r²SCAN+rVV10 gives Fm-3m Cu(110) on R3m BaTiO3(11-20) (remark: this method failed a lab check: work of separation) a work of separation of 1.03 J/m².

r²SCAN gives the YSi/ZnTe(001) metal-semiconductor junction an interface energy of -0.23 J/m².

r²SCAN+rVV10 gives CoAl(110) bonded to TiSi(110) a work of separation of 3.08 J/m², a work of adhesion (at most twice the metal's surface energy) of 3.08 J/m², a contact angle of 81 degrees and a spacing of 1.88 Å.

r²SCAN+rVV10 predicts that Pm-3m Ni3Si(100) on C2/c Y2SiO5(20-1) has a shortest distance across of 1.90 Å and an interface dipole of 1.36 eV.